Calculated properties

crystal, space group, system, theory, remark, result, expt.
AgAuZnGeTe4, I-4, -, PET-MAD-S 1.6 (machine-learned potential), -, E_form -0.19 eV atom⁻¹, -
Pt2Ge2TeS, P21, -, r2SCAN+SOC, -, E_form -0.49 eV atom⁻¹, -
moganite (SiO2), C2/c, under biaxial strain of +1.5% in the (100) plane, HSE12s, doubtful, calculated electronic band gap 7.91 eV, "unstrained SiO2 (quartz, P3121): band gap = 9.0 eV (approximate)"
Li2ZnCl2Br2, Cmmm, -, PBEsol, without LO-TO splitting, ω_max(Γ) 333 cm^-1, -
Ga2Se2Te, I41md, uniaxial strain ε = -1% along [001], MGGAC, -, calculated minimum direct band gap 2.825 eV, -
Ga2AlPSb2, I-4m2, fixed Ga2AlPAs2 cell, HSE06, -, calculated electronic band gap 1.04 eV, -
MgGa2SnN4, I-42m, -, PBEsol, -, calculated minimum direct band gap 1.211 eV, -
TiMoGeC3, P3m1, under biaxial strain of -0.8% in the (0001) plane, HSE06, -, calculated electronic band gap 0.00 eV, -